{"compound": "As4Se3Te3", "space_group": "Cm, #8", "system": "biaxially strained by -3% in the (100) plane", "method": "r2SCAN+D3(BJ)", "remark": "without LO-TO splitting", "highest Γ-point phonon frequency [1/cm]": 246}
{"compound": "Ca6S5Se", "space_group": "C2/m, #12", "system": "under 8 GPa pressure", "method": "PBEsol", "remark": "without LO-TO splitting", "highest Γ-point phonon frequency [1/cm]": 311}